Computed values

UPa6N12 (R-3) was studied in DFT-r2SCAN, where its volume equals 15 Å³/atom.
CeTlP2S7 (P2_1/c) was studied in r2SCAN+rVV10, where its P 3p orbital occupancy per atom equals 2.8, its S 3p orbital occupancy per atom equals 4.5 and its occupied S 3p band center relative to the valence band maximum equals -3.50 eV.